crystal; system; method; remark; result
otherwise H-saturated Si(110); reaction GeH3CH3(g) → GeH2CH3* + H* (dissociative adsorption) at two bonded surface atoms (bare Si and bare Si), periodic surface cell, 1.25 nm²; RPBE//r²SCAN+rVV10; r2SCAN+rVV10 missed its lab check on barriers; "activation barrier (from the adsorbed state) 0.38 eV; transition-state energy (relative to the separated reactants) 0.45 eV; reverse barrier 2.10 eV; overall barrier (largest rise from any state to a later one) 0.45 eV"
amorphous InGaZnO4 (cooled at 3 K/ps); "Zn atom (bonded to 4 O; 2.47 Å from the defect) at interstitial H (charge -1; as a hydroxyl; nearest metals Ga at 2.4 Å, Zn at 2.5 Å, Ga at 2.5 Å, Zn at 2.7 Å and Zn at 2.8 Å)"; LAK on r²SCAN geometries; "such values missed their lab check; a learned potential made the glass; it may ionize in a larger cell; metals trap two of the electrons, and in HSE06 such forms are almost never as stable as charge +1; includes a lasting rearrangement of the glass"; quadrupole coupling C_Q of ⁶⁷Zn 25.1 MHz
thermal ALD of Rh on Rh(111) from Rh(C2H4)2(acac), then N2H4; doses: 10 Pa for 2 s then 100 Pa for 10 s, with 5 s purges, acac: acetylacetonate; a mean-field microkinetic model on r²SCAN+rVV10//rev-vdW-DF2 (worse than guessing on published processes); "this model missed its lab check; the model has no sink for the precursor's carbon, so any that stays limits growth; the slab's lower magnetic state isn't used; no growth of Rh, with solid C favoured; that may be false, as this functional puts deposition too far uphill"; "net Rh growth per cycle (100 °C) 0.00 atoms/nm²; net Rh growth per cycle (200 °C) 0.0077 atoms/nm²"
OH adlayer on the Si-terminated NiSi2(111) surface; cell cross-section 1.15 nm^2; rev-vdW-DF2; not checked against measurements; "mean formation energy per adsorbate (0.9 per nm², against H2O(g) and H2(g)) -1.13 eV; mean formation energy per adsorbate (3.5 per nm², against H2O(g) and H2(g)) -1.13 eV; mean formation energy per adsorbate (5.2 per nm², against H2O(g) and H2(g)) -1.08 eV; mean formation energy per adsorbate (7.8 per nm², against H2O(g) and H2(g)) -1.04 eV"